First-principles data

compound & case & functional & remark & result \\
\hline
amorphous In-Ga mixed oxide with a molar In-to-Ga ratio of 1:5 & Ga atom (bonded to 5 O at 1.88 to 2.00 Å) (the lower in coupling of 2 such), pristine structure from quench run 5 & DFT (r2SCAN) & such values missed their lab check; a learned potential made the glass & quadrupole coupling C_Q of ⁷¹Ga 10.1 MHz; field-gradient asymmetry η 0.68 \\
amorphous Ga-Zn mixed oxide with a molar Ga-to-Zn ratio of 5:1 & Ga atom (bonded to 4 O; to 5 O without the defect; 2.97 Å from the defect) at interstitial H (charge -1; as a hydroxyl; nearest metals Ga at 2.4 Å, Zn at 2.5 Å, Zn at 2.5 Å, Ga at 2.6 Å and Ga at 2.7 Å) & HSE06 on r2SCAN geometries & such values missed their lab check; a learned potential made the glass; metals trap two of the electrons; includes a lasting rearrangement of the glass & quadrupole coupling C_Q of ⁷¹Ga 29.9 MHz \\